Calculated properties

crystal; space group; method; result
PtNb₄S₈; P6₃/mmc; r²SCAN; "states at Fermi level with spin-orbit coupling 0.43 per eV per atom; cohesive energy with spin-orbit coupling 5.29 eV/atom"
BaMgBiSb; I4/mmm; r2SCAN+rVV10; formation energy -0.83 eV per atom
Ti2TaPtN; P4/mmm; r²SCAN; "states at the Fermi level per eV per atom of its element (Ti 3d) 0.87; states at the Fermi level per eV per atom of its element (Ta 5d) 0.60; states at the Fermi level per eV per atom of its element (Pt 5d) 0.30; states at the Fermi level per eV per atom of its element (N 2p) 0.039"
K2MnPO3F4; P21/c; r2SCAN+U; elastic constant (C46) 0.5 GPa
CrHfTaO₆; P4₂nm; r2SCAN+U; "bulk over shear modulus 2.07; longitudinal sound speed 6.79 km/s; transverse sound speed 3.68 km/s; mean sound speed 4.11 km/s; Debye temperature 543 K; minimum lattice thermal conductivity 1.6 W/(m K)"
Th4Pt3Au; Imm2; r²SCAN; "absorption of a small sphere in water (400 to 700 nm) 22 μm²/μm³; absorption of a small sphere in water (700 to 1350 nm) 5.5 μm²/μm³"
CaAg7Ga5; Imm2; r²SCAN; "nearest neighbours (Ga–Ga) 2.65 Å; nearest neighbours (Ag–Ga) 2.69 Å; nearest neighbours (Ag–Ag) 2.84 Å; nearest neighbours (Ca–Ag) 3.15 Å"
Ti2NiGa2; P4/mbm; r²SCAN; volume 14.9 Å³ per atom
KYBeF₆; P2₁/m; HSE06; calculated band gap 9.84 eV
CaNi₂(P₂O₇)₂; P1; r2SCAN+U; bulk modulus 68 GPa
ScCoGa₄; Cmcm; r²SCAN; volume 15.7 Å³ per atom
Na₂LiOCl; P4/mmm; r²SCAN; "electron mass (in the ab plane) 0.39 m_e; electron mass (along c) 0.54 m_e"